formula & space group & case & functional & result \\
\hline
Ge2 Ni1 Pt7 Si6 & Pm, #6 & -0.8% uniaxial strain along [100] & SevenNet-0 (machine-learned potential) & strain energy 0.264 meV atom⁻¹; uniaxial stress σ (positive in tension) -0.673 GPa \\
NbMo3Se8 & Pmm2 & -0.75% biaxial strain in the (001) plane & r2SCAN+D3(BJ) & strain energy 1.048 meV atom⁻¹; mean in-plane normal stress in the tension-positive convention -0.945 GPa \\
wurtzite AlAs & P63mc, #186 & +1.5% uniaxial strain along [1-100] & r2SCAN+rVV10 & strain energy 1.850 meV atom⁻¹; uniaxial stress σ (positive in tension) 1.775 GPa \\
Mg1 O2 Zn1 & Pmn21, #31 & -3% uniaxial strain along [010] & MACE-MPA-0 (machine-learned potential) & strain energy 4.203 meV atom⁻¹; uniaxial stress σ (positive in tension) -3.549 GPa \\